With PBE, we obtain for Y<sub>3</sub>NbO<sub>7</sub> (yttrium niobium oxide) (Cmmm, no. 65) (remark: doubtful) a m<sub>e</sub>* of 0.88 m0.